First-principles data

KBaHgBi in F-43m
functional: HSE06 hybrid DFT
cell volume per atom: 37.6 Å³/atom

Hf5Te4 in I4/m, Ba substituting for Hf (12-fold site), 1 in 15
functional: DFT (PBEsol)
substitution energy: 2.83 eV

Nb3Ir in Pm-3n, V substituting for Ir, 1 in 8
functional: MACE-MPA-0 (machine-learned potential)
substitution energy: 2.00 eV

(001)-oriented cubic Cr4SnS8 surface in F-43m, 15.0 Å thick film
functional: DFT (PBEsol)
specific surface energy: 0.34 J/m2

rhombohedral CaPS3 in R-3, ultrathin sheet, layer count 4
functional: HSE06+D3
E_vac − E_CBM: 3.58 eV

trigonal GaAlTeS in P3m1, Bi incorporated on the Te sublattice, sublattice concentration 1/9
functional: r2SCAN+D3(BJ)
remark: doubtful: the moment doesn't fit the electron count, so bands are partly filled on this k-mesh
calculated widest gap in the density of states around E_F: 0.632 eV
calculated electronic gap between occupied and empty levels: 0.000 eV

LaIrPtGa2 in Cmme, Ge substituting for Ga (5-fold site), 1 in 12
functional: optB88-vdW
DOS within ~0.4 eV of E_F: 0.523 states/eV per atom

monoclinic Ba2PbZr3O9 in C2
functional: optB86b-vdW
remark: doubtful: it includes the strain energy of another functional's geometry
mixing enthalpy with respect to Amm2 PbZrO3 and Amm2 BaZrO3: 3.025 meV/atom

orthorhombic TaNb3O8F4 in Pmm2
functional: r2SCAN meta-GGA
remark: doubtful
conduction-band effective mass: 0.66 mₑ

Ti3MoCo2, thin (101)-oriented layer, ~9 Å thick ({310} of the parent cubic lattice), outermost Co replaced by Ir
functional: r2SCAN meta-GGA
net magnetization: 0.28 μB/atom

monoclinic Cu2HgGeS2Se2 in C2
functional: HSE06 hybrid DFT
calculated widest gap in the density of states around E_F: 0.849 eV
calculated electronic gap between occupied and empty levels: 0.849 eV

tetragonal MgCdZn2O4 in P-42m, neutral Cd-on-Zn antisite defect, 32-atom host supercell
functional: TASK
calculated widest gap in the density of states around E_F: 2.094 eV
calculated electronic gap between occupied and empty levels: 2.094 eV

InSb2O4Cl in P4/mmm
functional: r2SCAN meta-GGA
calculated E_g: 1.36 eV

tetragonal Y4Rh3Au in P4/mmm
functional: r2SCAN meta-GGA
a-axis lattice constant: 3.427 angstrom
cell length c: 14.12 angstrom

Hf5ZrC3O2 in P1
functional: MACE-MPA-0 (machine-learned potential)
formation energy per atom: -1.58 eV atom⁻¹

(010)-oriented orthorhombic GeSiCSn surface in Pmm2, 5.6 Å thick film
functional: r2SCAN meta-GGA
remark: doubtful
E_vac − E_F: 4.71 eV

(100)-oriented tetragonal W8Cr surface in I4/mmm, 9.4 Å thick film
functional: r2SCAN meta-GGA
E_vac − E_F: 4.25 eV

monoclinic Sc3RhGaAl2SnGe in Pm
functional: HSE06 hybrid DFT
formation energy per atom: -0.88 eV atom⁻¹

1T-NbS2
functional: rVV10
calculated E_g: 0.00 eV
observed: NbS2 (phase not stated): band gap 0 eV (a metal, no gap)

trigonal TiMo2VS8 in P3m1
functional: r2SCAN meta-GGA
DOS within ~0.4 eV of E_F: 0.195 states/eV per atom
DOS spin polarization near E_F: -19.15 %
highest spin moment of any atom: 0.982 Bohr magnetons

tetragonal AlPt13Pd2 in P4/mmm, dopants far apart
functional: HSE06 hybrid DFT
DOS within ~0.4 eV of E_F: 0.943 states/eV per atom

(001)-oriented orthorhombic Ba2SnBi2 surface in Immm, 5.1 Å thick film
functional: r2SCAN meta-GGA
E_vac − E_F: 1.89 eV

hexagonal Ti3Ir2NiGa3 in P-62m
functional: HLE17
DOS within ~0.2 eV of E_F: 0.475 states/eV per atom

NbCoAl in Amm2, neutral Co-on-Nb antisite (next to 5 Al, 7 Co and 4 Nb), 36-atom cell, from the pure elements
functional: HSE06 hybrid DFT
remark: doubtful: it includes the strain energy of another functional's geometry
formation energy E_f: -5.57 eV